{"formula": "HoFe3BC", "sg": "P63/mmc", "xc": "PET-OMat-S (machine-learned potential)", "modulus of rigidity (Hill average) [GPa]": 113.2, "Hill Young's modulus EH [GPa]": 289.5, "maximum zone-centre vibrational frequency of the computational cell [1/cm]": 672.4, "excess enthalpy over a mechanical mixture of P6/mmm HoFe3B2 and P6/mmm HoFe3C2 [meV/atom]": 16.84, "Poisson's ratio (Voigt–Reuss–Hill average)": 0.279, "polycrystalline longitudinal elastic wave velocity vl [km/s]": 6.299}
{"formula": "ScSiTe3", "sg": "P-31m", "xc": "PET-OMat-S+D3(BJ) (machine-learned potential)", "stiffness matrix element C44 [GPa]": 15.77, "Poisson's ratio (Voigt–Reuss–Hill average)": 0.220}
{"formula": "Au5Ag2", "sg": "C2/c", "xc": "rev-vdW-DF2", "mean density of states in a window of roughly ±0.4 eV centred on EF [states/eV per atom]": 0.282}
{"formula": "Fe-Ni compound Fe3Ni", "sg": "R-3m", "case": "(0001) facet, 4.8 Å thick film", "xc": "LDA", "work function Φ [eV]": 3.99}
{"formula": "Pt-Ag-Cu-Al compound PtAgCu5Al", "sg": "R3m", "xc": "PET-OMat-S (machine-learned potential)", "stiffness matrix element C11 [GPa]": 225.3, "stiffness matrix element C12 [GPa]": 111.4, "stiffness matrix element C13 [GPa]": 87.44, "stiffness matrix element C33 [GPa]": 241.7, "stiffness matrix element C44 [GPa]": 23.20}
{"formula": "Sc2Se (scandium selenide)", "sg": "P-3m1", "case": "neutral missing scandium atom, periodic cell with 27 atoms", "xc": "HSE06", "mean density of states in a window of roughly ±0.4 eV centred on EF [states/eV per atom]": 0.707}
{"formula": "BaNi2Ge (barium nickel germanide)", "sg": "R-3m", "case": "(11-20) facet, 8.2 Å thick film", "xc": "TASK", "remark": "doubtful", "mean density of states in a window of roughly ±0.2 eV centred on EF [states/eV per atom]": 0.748}
{"formula": "Ca-La-Cu compound CaLa2Cu3", "sg": "P4/mmm", "xc": "HSE06", "remark": "doubtful: it includes the strain energy of another functional's geometry", "formation enthalpy [eV atom⁻¹]": -0.11}